Computed values

- InY2(11-20) (P6_3/mmc), 5.3 Å thick film: MACE-MPA-0 (machine-learned potential) specific surface energy 0.82 J/m^2
- face-centered cubic Pd(111), 17.9 Å thick film: PET-OMat-S (machine-learned potential) specific surface energy 1.27 J/m^2 [measured: Pd (fcc, Fm-3m): mean surface energy 2.1 J/m²]